Q: What does PET-MAD-S 1.6 (machine-learned potential) give for MgZnSe2 [P-4m2]?
A: The atomic volume is 24 Å^3/atom.